## RbLuSe2 (P63mc)
r2SCAN+rVV10 results
crystal density: 5.94 g cm⁻³
formation energy with respect to competing phases: 16 meV per atom
E_coh per atom: 4.65 eV/atom

## monoclinic Au3InBi (No. 14)
r2SCAN+rVV10 results
crystal density: 13.68 g cm⁻³
E_coh per atom: 3.40 eV/atom
D(EF): 0.365 per eV per atom

## cubic BeZnGa6As8 (No. 216)
r2SCAN results
crystal density: 5.18 g cm⁻³
E_coh per atom: 3.17 eV/atom
D(EF): 0.248 per eV per atom

## monoclinic TlBi2CuS4 (No. 8)
r2SCAN results
crystal density: 6.72 g cm⁻³
formation energy with respect to competing phases: 21 meV per atom
E_coh per atom: 3.20 eV/atom

## CrVO4-type InPO4 (No. 63)
PBEsol results
crystal density: 4.76 g cm⁻³
lab value: density 4.9 g/cm³ (orthorhombic, 298 K)

## tetragonal Cs2Na6Pd (No. 115)
r2SCAN+rVV10 results
crystal density: 1.71 g cm⁻³
E_coh per atom: 1.33 eV/atom

## trigonal PbAs2O6 (No. 162)
r2SCAN+rVV10 results
crystal density: 6.64 g cm⁻³
formation energy with respect to competing phases: -75 meV per atom
E_coh per atom: 4.38 eV/atom
lab value: density 6.42 g/cm³ (288 K)

## hexagonal BaHfSi3O9 (No. 188)
r2SCAN results
crystal density: 4.54 g cm⁻³
formation energy with respect to competing phases: -20 meV per atom
E_coh per atom: 6.74 eV/atom

## Th3In (Pm-3m)
PBE results
crystal density: 11.05 g cm⁻³
E_coh per atom: 5.46 eV/atom
D(EF): 1.09 per eV per atom

## famatinite (Cu3SbS4)
r2SCAN results
crystal density: 4.72 g cm⁻³
formation energy with respect to competing phases: 15 meV per atom
E_coh per atom: 3.57 eV/atom
D(EF): 0.13 per eV per atom
lab value: density 4.687 g/cm³ (famatinite, 299 K, X-ray density)

## Li2GeS3 (Cmc21)
r2SCAN+rVV10 results
crystal density: 2.51 g cm⁻³
formation energy with respect to competing phases: -19 meV per atom
E_coh per atom: 3.78 eV/atom

## orthorhombic LaIrZn (No. 62)
r2SCAN results
crystal density: 10.60 g cm⁻³
formation energy with respect to competing phases: 7 meV per atom
E_coh per atom: 4.84 eV/atom
D(EF): 0.48 per eV per atom